ωB97M-V//ωB97X-D3(BJ) predicts that the product complex of the gas-phase ligand exchange CuCl + Al(N(CH3)2)3 → Cu(N(CH3)2) + Al(N(CH3)2)2Cl (spin singlet) (remark: not checked against measurements) has a H(298 K) − ΣH(free reactants, 298 K) of -183.4 kJ mol⁻¹. PW6B95-D3(BJ)//ωB97X-D3(BJ) predicts that an intermediate minimum on the potential energy surface for the gas-phase ligand exchange MoCl4 + BH3 → MoHCl3 + BH2Cl (spin multiplicity 3, containing both old and new bonds) (remark: not checked against measurements) has a H(298 K) − ΣH(free reactants, 298 K) of -77.5 kJ mol⁻¹. ωB97M-V//ωB97X-D3(BJ) predicts that an intermediate minimum on the potential energy surface for the gas-phase ligand exchange HfCl4 + Al(C2H5)3 → Hf(C2H5)Cl3 + Al(C2H5)2Cl (singlet, both breaking and forming bonds present) (remark: not checked against measurements) has a H(298 K) − ΣH(free reactants, 298 K) of -87.8 kJ mol⁻¹. PBE0-D3(BJ)//ωB97X-D3(BJ) predicts that the reactant complex of the gas-phase reaction Mo(cyclo[CH2CHCHCHCHCHCH])(CO)2 + C6H5OH → MoH(cyclo[CH2CHCHCHCHCHCH])(OC6H5)(CO)2 (singlet; second reactant: a molecular model of a phenolic hydroxyl; surface modeled: an oxidised carbon mask, or a resist) (remark: not checked against measurements) has a H(298 K) − ΣH(free reactants, 298 K) of -81.8 kJ mol⁻¹. PBE0-D3(BJ)//ωB97X-D3(BJ) predicts that the WF6···Si(NH2)4 reactant complex leading to W(NHSi(NH2)3)F5 and HF in the gas phase (singlet; second reactant: a molecular model of an amino group; surface modeled: silicon nitride) (remark: not checked against measurements) has a H(298 K) − ΣH(free reactants, 298 K) of -47.1 kJ mol⁻¹. PW6B95-D3(BJ)//ωB97X-D3(BJ) predicts that the product complex of the gas-phase protolysis Ru(EtCp)(dmpd) + N2H4 → Ru(NH2NH)(dmpd) + EtCpH (singlet; EtCpH: 1-ethylcyclopentadiene, dmpd: 2,4-dimethylpentadienyl) (remark: not checked against measurements) has a H(298 K) − ΣH(free reactants, 298 K) of 98.0 kJ mol⁻¹. PBE0-D3(BJ)//ωB97X-D3(BJ) predicts that an intermediate of the gas-phase ligand exchange Al(CH3CH(CH3)O)(CH3)2 + BH3 → AlH(CH3CH(CH3)O)(CH3) + BH2CH3 (singlet, with both the old and the new bonds) (remark: not checked against measurements) has a H(298 K) − ΣH(free reactants, 298 K) of -141.6 kJ mol⁻¹. r²SCAN-D4//ωB97X-D3(BJ) gives the precursor complex for the gas-phase SiH(CH3)3 + SiH2 → CH3SiH2SiH(CH3)CH3 insertion (spin singlet) (remark: not checked against measurements) a H(298 K) − ΣH(free reactants, 298 K) of -88.3 kJ mol⁻¹. ωB97M-V//ωB97X-D3(BJ) gives an intermediate minimum on the potential energy surface for the gas-phase ligand exchange TiI4 + AlH(CH3)2 → TiHI3 + Al(CH3)2I (singlet, both breaking and forming bonds present) (remark: not checked against measurements) a H(298 K) − ΣH(free reactants, 298 K) of -84.4 kJ mol⁻¹. PW6B95-D3(BJ)//ωB97X-D3(BJ) gives the entrance complex for the AlH(CH2)(CH3) + NH3 abstraction channel of the gas-phase AlH(CH3)2 + NH2 reaction (2S+1 = 2) (remark: not checked against measurements) a H(298 K) − ΣH(free reactants, 298 K) of -138.4 kJ mol⁻¹. PW6B95-D3(BJ)//ωB97X-D3(BJ) gives the reactant complex of the gas-phase ligand exchange Sn(N(CH3)2)4 + AlH3 → SnH(N(CH3)2)3 + AlH2(N(CH3)2) (spin singlet) (remark: not checked against measurements) a H(298 K) − ΣH(free reactants, 298 K) of -149.7 kJ mol⁻¹. PBE0-D3(BJ)//ωB97X-D3(BJ) gives the product complex of the gas-phase protolysis Mo(CH2CHCH2)Cp(CO)2 + HI → MoCpI(CO)2 + CH3CHCH2 (singlet) (remark: not checked against measurements) a H(298 K) − ΣH(free reactants, 298 K) of -91.1 kJ mol⁻¹.